| Formula | Symmetry | Method | Mean atomic volume [A^3/atom] |
|---|---|---|---|
| Fe4Zn5 | I4/mmm | r2SCAN meta-GGA | 12.8 |
| ZrSnSe4 | P-3m1 | r2SCAN+rVV10 | 26.0 |
| Nd5Tl2Te2 | Cmce | r2SCAN+rVV10 | 31.0 |
| TlHo5Te4 | I4/m | r2SCAN+rVV10 | 28.6 |